luzonite Ga₀.₇₅Al₀.₂₅As (P4̄3m, No. 215), point defect Na_Al, chemically ordered alloy / r²SCAN / Bader charge of the Na atom in charge state 0 0.79 e / Bader charge of the Na atom in charge state -2 0.78 e
ordered AlSb₀.₇₅As₀.₂₅ (P4̄3m, No. 215), point defect Na_Al, chemically ordered alloy / r2SCAN+rVV10 (remark: this charge state isn't settled) / Bader charge of the Na atom in charge state 0 0.78 e